At the rev-vdW-DF2 level, the reaction Ni(CH2CHCH2)Cp(g) + 4 N2H4(g) → Ni(s) + 8 HCN(g) + 9 H2(g) (remark: this method missed its lab check, putting depositions too far uphill) shows an electronic reaction energy of 8.29 eV, a reaction free energy with each gas at 1 bar (200 °C) of -2.09 eV, a reaction free energy with each gas at 1 bar (300 °C) of -3.75 eV and a reaction free energy with each gas at 1 bar (400 °C) of -5.44 eV.

At the rev-vdW-DF2 level, the reaction Cu(hfac)(vtms)(g) + 1/2 HCOOH(g) → Cu(s) + Hhfac(g) + vtms(g) + 1/2 CO2(g) (Hhfac: hexafluoroacetylacetone (enol), hfac: hexafluoroacetylacetonate, vtms: vinyltrimethylsilane, SiC5H12) (remark: this method missed its lab check, putting depositions too far uphill) shows an electronic reaction energy of -0.02 eV, a reaction free energy with each gas at 1 bar (200 °C) of -0.89 eV, a reaction free energy with each gas at 1 bar (300 °C) of -1.06 eV and a reaction free energy with each gas at 1 bar (400 °C) of -1.23 eV.

According to optB88-vdW//rev-vdW-DF2, the reaction Co(CH2CHCH2)(CO)3(g) + Si2Cl6(g) + 2 H2(g) → CoSi2(s) + 3/2 C2H2(g) + 3 CO(g) + 6 HCl(g) (remark: this method missed its lab check, putting depositions too far uphill) has an electronic reaction energy of 9.25 eV, a reaction free energy with each gas at 1 bar (200 °C) of 4.27 eV, a reaction free energy with each gas at 1 bar (300 °C) of 3.34 eV and a reaction free energy with each gas at 1 bar (400 °C) of 2.42 eV.

According to rev-vdW-DF2, the reaction 3 MoO2Br2(g) + 8 HCOOH(g) → Mo(s) + 2 MoOBr3(g) + 8 CO2(g) + 4 H2(g) + 4 H2O(g) (remark: this method missed its lab check, putting depositions too far uphill) has an electronic reaction energy of 0.64 eV, a reaction free energy with each gas at 1 bar (200 °C) of -4.22 eV, a reaction free energy with each gas at 1 bar (300 °C) of -5.07 eV and a reaction free energy with each gas at 1 bar (400 °C) of -5.94 eV.

At the rev-vdW-DF2 level, the reaction ZrI4(g) + 3 SiH3CH3(g) → ZrSi2(s) + SiI4(g) + 3 H2(g) + 3 CH4(g) (remark: this method missed its lab check, putting depositions too far uphill) shows an electronic reaction energy of -0.76 eV, a reaction free energy with each gas at 1 bar (200 °C) of -1.93 eV, a reaction free energy with each gas at 1 bar (300 °C) of -2.18 eV and a reaction free energy with each gas at 1 bar (400 °C) of -2.43 eV.

At the rev-vdW-DF2 level, the reaction Rh(MeCp)(chd)(g) + 3/2 O3(g) → Rh(s) + cyclo[C(CH2)CHCHCHCH](g) + C6H6(g) + 3/2 O2(g) + 3/2 H2O(g) (chd: 1,3-cyclohexadiene) (remark: this method missed its lab check, putting depositions too far uphill) shows an electronic reaction energy of -4.48 eV, a reaction free energy with each gas at 1 bar (200 °C) of -6.41 eV, a reaction free energy with each gas at 1 bar (300 °C) of -6.80 eV and a reaction free energy with each gas at 1 bar (400 °C) of -7.18 eV.

At the optB88-vdW//rev-vdW-DF2 level, the reaction Ru(acac)2(CO)2(g) + 10/3 O3(g) → Ru(s) + 4 CO2(g) + 8 CO(g) + 7 H2(g) (acac: acetylacetonate) (remark: this method missed its lab check, putting depositions too far uphill) shows an electronic reaction energy of -13.64 eV, a reaction free energy with each gas at 1 bar (200 °C) of -25.14 eV, a reaction free energy with each gas at 1 bar (300 °C) of -27.17 eV and a reaction free energy with each gas at 1 bar (400 °C) of -29.20 eV.

According to RPBE//rev-vdW-DF2, the reaction WF6(g) + 6 SiH(CH3)3(g) → W(s) + 6 SiF(CH3)3(g) + 3 H2(g) (remark: this method missed its lab check, putting depositions too far uphill) has an electronic reaction energy of -4.98 eV, a reaction free energy with each gas at 1 bar (200 °C) of -6.17 eV, a reaction free energy with each gas at 1 bar (300 °C) of -6.39 eV and a reaction free energy with each gas at 1 bar (400 °C) of -6.63 eV.

At the RPBE//rev-vdW-DF2 level, the reaction Ni(iPr-amd)2(g) + Si2H6(g) → NiSi2(s) + 6 C2H2(g) + 4 HCN(g) + 12 H2(g) (iPr-amd: N,N'-diisopropylacetamidinate) (remark: this method missed its lab check, putting depositions too far uphill) shows an electronic reaction energy of 20.41 eV, a reaction free energy with each gas at 1 bar (200 °C) of 3.90 eV, a reaction free energy with each gas at 1 bar (300 °C) of 1.09 eV and a reaction free energy with each gas at 1 bar (400 °C) of -1.76 eV.

At the RPBE//rev-vdW-DF2 level, the reaction Ti(CH3)2Cp2(g) + 12 H2(g) + 2 SiH4(g) → TiSi2(s) + 12 CH4(g) (remark: this method missed its lab check, putting depositions too far uphill) shows an electronic reaction energy of -14.89 eV, a reaction free energy with each gas at 1 bar (200 °C) of -11.30 eV, a reaction free energy with each gas at 1 bar (300 °C) of -11.02 eV and a reaction free energy with each gas at 1 bar (400 °C) of -10.70 eV.

According to optB88-vdW//rev-vdW-DF2, the reaction ZrCpCl3(g) + 5 AlH3(N(CH3)3)(g) → ZrAl3(s) + AlCp(g) + AlCl3(g) + 5 N(CH3)3(g) + 15/2 H2(g) (remark: this method missed its lab check, putting depositions too far uphill) has an electronic reaction energy of 2.32 eV, a reaction free energy with each gas at 1 bar (200 °C) of -2.89 eV, a reaction free energy with each gas at 1 bar (300 °C) of -3.89 eV and a reaction free energy with each gas at 1 bar (400 °C) of -4.90 eV.

According to rev-vdW-DF2, the reaction Ir(CH2CHCH2)(CO)3(g) + 7 H2O2(g) → Ir(s) + 3 CO2(g) + 3 CO(g) + 3/2 H2(g) + 8 H2O(g) (remark: this method missed its lab check, putting depositions too far uphill) has an electronic reaction energy of -19.58 eV, a reaction free energy with each gas at 1 bar (200 °C) of -24.81 eV, a reaction free energy with each gas at 1 bar (300 °C) of -25.79 eV and a reaction free energy with each gas at 1 bar (400 °C) of -26.74 eV.